First-principles data

[HSE06 on r²SCAN+rVV10 geometries] oxygen-deficient antipolar Pbca HfO₂ with cation fractions of 12.5% La and 6.25% Si compensated by vacancies at 3.12% of the oxygen positions, fully relaxed, single Hf₂₆La₄Si₂O₆₂ SQS (remark: not checked against measurements): theoretical band-gap energy (counting any defect levels) = 5.66 eV
[HSE06 on r²SCAN+rVV10 geometries] rock salt Al0.67Sc0.33N with As on 2.08% of the anion sites, fully relaxed, single Al₃₂Sc₁₆N₄₇As SQS (remark: this method missed its lab check): theoretical band-gap energy (counting any defect levels) = 2.29 eV
[DFT-LDA] an antiparallel bilayer of MgCl2 on ZrS2 in AbC AcB stacking, sites lettered from the bottom, anions in capitals, strained to a common lattice (remark: not checked against measurements): theoretical band-gap energy = 0.89 eV
[HSE06 on r²SCAN+rVV10 geometries] rock-salt GaN co-doped with 25 at.% Ca and 25 at.% Ge (cation basis), fully relaxed, single Ga₂₄Ca₁₂Ge₁₂N₄₈ SQS (remark: this method missed its lab check): theoretical band-gap energy (counting any defect levels) = 2.34 eV
[r²SCAN+rVV10] layered hexagonal (held flat) GaN with Mg on 12.5% of the cation sites and Sn on 12.5% of the cation sites, stress-free, one quasi-random Ga36Mg6Sn6N48 cell (remark: the same calculation in HSE06 missed its lab check): theoretical band-gap energy (counting any defect levels) = 1.11 eV
[r²SCAN+rVV10] Ga-doped antipolar orthorhombic Pbca ZrO₂ with 6.25% Ga on the cation sites and 1.56% charge-compensating O vacancies on the O sites, in-plane cell vectors of the polar phase's (001) plane scaled by -3% biaxial strain, own orientation of lowest energy, one special quasi-random Zr₃₀Ga₂O₆₃ cell (remark: not checked against measurements): theoretical band-gap energy (counting any defect levels) = 3.98 eV
[HSE06 on r²SCAN+rVV10 geometries] (Zn, Hf)-codoped w-Al₀.₇₅Sc₀.₂₅N with Zn on 8.33% and Hf on 8.33% of cation sites, fully relaxed, single Al₂₈Sc₁₂Hf₄Zn₄N₄₈ SQS (remark: this method missed its lab check): theoretical band-gap energy (counting any defect levels) = 3.35 eV
[DFT-LDA] Sr-doped antipolar orthorhombic Pbca ZrO₂ with 6.25% Sr on the cation sites and 3.12% charge-compensating O vacancies on the O sites, in-plane cell vectors of the polar phase's (001) plane scaled by 0% biaxial strain, own orientation of lowest energy, one special quasi-random Zr₃₀Sr₂O₆₂ cell (remark: not checked against measurements): theoretical band-gap energy (counting any defect levels) = 3.64 eV
[DD-PBE0 on r²SCAN+rVV10 geometries] rutile TiO₂ supercell (16 formula units) with 1 In substituting for Ti and 1 F for O, energetically most favorable arrangement found, stress-free monoclinic cell (Cm) (remark: not checked against measurements): theoretical band-gap energy = 3.18 eV
[HSE06 on r²SCAN+rVV10 geometries] strontium-doped HfO₂ in the polar Pca2_1 phase, Sr on 6.25% of cation sites with compensating V_O on 3.12% of O sites, (111) film, 0% biaxial strain, Hf₃₀Sr₂O₆₂ SQS cell, homogeneous polarization switching via Pbcm with O crossing the cation planes: theoretical band-gap energy (at the transition state) = 5.00 eV
[HSE06 on r²SCAN+rVV10 geometries] HfO₂:Ce (Pca2₁, Ce on 6.25% of cation sites), (001) film, +3% biaxial strain, Hf₃₀Ce₂O₆₄ SQS cell, homogeneous polarization switching with polar and spacer layers interchanged: theoretical band-gap energy (at the transition state) = 3.87 eV
[r²SCAN+rVV10] AlN:Zn,Si (16.7 and 16.7 cat%, respectively), layered hexagonal structure with the layers fixed flat, εxx = εyy = -1% referred to the wurtzite phase's (0001) plane, one SQS realization, Al₃₂Zn₈Si₈N₄₈ (remark: the same calculation in HSE06 missed its lab check): theoretical band-gap energy (counting any defect levels) = 2.96 eV
[HSE06 on r²SCAN+rVV10 geometries] oxygen-deficient ZrO₂ in the antipolar Pbca phase, with 3.12% of oxygen sites empty and no charge compensation, Zr₃₂O₆₂ supercell in its lowest-energy orientation, clamped to the -2% biaxially strained (001) plane of the polar phase (remark: not checked against measurements): theoretical band-gap energy (counting any defect levels) = 1.88 eV
[GGA-PBEsol] h-BN-like bulk ZnO (layers kept flat) with 8.33% of the cations replaced by Li and 4.17% of the O atoms removed for charge compensation, fully relaxed, single Zn₄₄Li₄O₄₆ SQS (remark: the same calculation in HSE06 missed its lab check): theoretical band-gap energy (counting any defect levels) = 0.71 eV
[HSE06 on r²SCAN+rVV10 geometries] polar orthorhombic (Pca21) ZrO2 with Sr on 3.12% of the cation sites and Nb on 6.25% of the cation sites, stress-free, one quasi-random Zr29Nb2SrO64 cell, uniform polarization reversal with oxygen crossing the cation planes, through Pbcm: theoretical band-gap energy (at the transition state) = 4.75 eV
[HSE06 on r²SCAN+rVV10 geometries] zirconium-doped wurtzite AlN (6.25% of the cation sites) with 2.08% compensating cation vacancies, (0001) film with εxx = εyy = 0% in the film plane, one Al₄₄Zr₃N₄₈ SQS supercell, all dipoles reversed together via the layered hexagonal structure: theoretical band-gap energy (at the transition state) = 3.61 eV